Calculated properties

Compound	Space group	System	Theory	Remark	Result
Pt-Au compound Pt$_{5}$Au	#123	+2.4% biaxial strain in the (001) plane	HSE12	doubtful	energy relative to the unstrained cell -1.407 meV/atom
NbAu2	P6/mmm	at 12 GPa	LAK	-	density of states within about 0.2 eV of the Fermi level 0.270 states/eV per atom; mean Fermi velocity 7.009 10⁵ m/s
CuCdSn$_{2}$Sb$_{4}$ (copper cadmium tin antimonide)	#82	-	DFT-HSE06	-	volume 32.2 Å³/atom
AlGa$_{3}$S$_{4}$F$_{4}$	#156	-	rVV10	-	mean electron effective mass 0.28 m_e
BiSb$_{3}$P$_{4}$Se$_{4}$	#1	-	MACE-MPA-0+D3(BJ) (machine-learned potential)	-	volume 25.8 Å³/atom
zirconium monogermanide	#63	+1.5% biaxial strain in the (001) plane	DFT-HSE06	-	lowest optical phonon at the zone centre (negative if imaginary) 97.96 cm⁻¹
CdMgSTe	#25	-	DFT (LDA)	-	volume 28.0 Å³/atom
Y-Ru-Cd compound Y$_{3}$Ru$_{2}$Cd	#123	-	DFT-r2SCAN	-	formation energy -0.40 eV/atom
AlGeP	R3m	-	optB88-vdW	doubtful: it includes the strain energy of another functional's geometry	formation energy -0.43 eV/atom
RbScS$_{2}$ (rubidium scandium sulfide)	#166	-	PET-OMAD-S (machine-learned potential)	-	lowest optical phonon at the zone centre (negative if imaginary) 87.64 cm⁻¹; mean lattice thermal conductivity at 300 K 4.249 W/(m K); lattice thermal conductivity across the c axis at 300 K 4.731 W/(m K); lattice thermal conductivity along the c axis at 300 K 3.284 W/(m K); mean lattice thermal conductivity at 300 K with a single isotope of each element 4.276 W/(m K)
Nb-Pt-Zn compound NbPt$_{2}$Zn$_{3}$	#123	-	HSE12s	-	volume 14.9 Å³/atom
Ba$_{2}$SrCaTe$_{4}$ (barium strontium calcium telluride)	#139	-	DFT-r2SCAN	-	formation energy -2.00 eV/atom